formula & case & method & remark & result \\
\hline
clean m-ZrO2(-111) & surface O atom (bonded to 2 Zr, and to Al of the adsorbate; 0.1 Å above the adsorbate-free surface's top heavy atom; one of 2 alike) beside reacted AlCl3 (split into AlCl2 (on O and Zr) and Cl (on Zr)), areal coverage of 0.75 per square nanometer & r²SCAN ΔSCF on r²SCAN+rVV10 geometries & its lab check passed, but had no case like this; other products may be lower & O 1s core-level binding energy (CLBE, from the surface's pre-adsorption vacuum level, aligned to one measured peak) 535.40 eV; O 1s binding energy shift relative to the substrate peak 0.26 eV; O 1s initial-state shift vs. the substrate line -0.24 eV; screening component of the substrate-referenced oxygen 1s binding-energy shift 0.50 eV \\
amorphous HfO2 with 6.7 OH per nm² & reaction O-[C3H9Si]* + Hf(NMe2)4 → O-Hf(NMe2)3* + [C3H9Si]NMe2 (Hf(NMe2)4 = tetrakis(dimethylamido)hafnium) at a full inhibitor layer of (dimethylamino)trimethylsilane (bound by SiMe3(NMe2) + H* → SiC3H9* + C2H7N; 2.5 per nm²), less one molecule per cell,, 1.19 nm² cell, gas at 10 Pa & transition-state theory on r²SCAN+rVV10 & not checked against measurements; from a constrained structure, not a true saddle; one patch of a glass that a learned potential made; other bonds change too; with estimated vibrations & log10 of the net rate per site in s⁻¹ at 150 °C, ignoring competing reactions -15.1; log10 of the net rate per site in s⁻¹ at 250 °C, ignoring competing reactions -13.7; log10 of the net rate per site in s⁻¹ at 350 °C, ignoring competing reactions -12.7 \\
gas-phase dissociation SnH3(NEt2)⁻ → SnH3 + NEt2⁻ & - & ωB97M-V//ωB97X-D3(BJ) & not checked against measurements; the ion is at best metastable & 0 K dissociation energy 1.61 eV \\
low-density amorphous InGaZnO4 (5.24 g/cm³) & nearest metal to an H on metal at interstitial H (charge -1) & HSE06 ΔSCF on r²SCAN geometries & not checked against measurements; a learned potential made the glass; without the cell's charged background, about 0.2 eV higher per unit of positive charge; most sites probably have a lower form & avg. ΔBE(Ga 2p) (10 Ga sites, vs. mean Ga BE of the defect-free film) -0.18 eV; lowest Ga 2p binding energy shift among 10 Ga sites with respect to the Ga average in the defect-free film -0.64 eV; highest gallium 2p binding-energy shift among the 10 sites occupied by gallium, with that element's mean in the defect-free film taken as zero 0.14 eV; Ga 2p XPS binding energy shift from the gallium average of the defect-free film, mean of the 5 sites coordinated to 3 O and 1 H -0.13 eV; Ga 2p XPS binding energy shift from the gallium average of the defect-free film, mean of the 5 sites coordinated to 4 O and 1 H -0.23 eV \\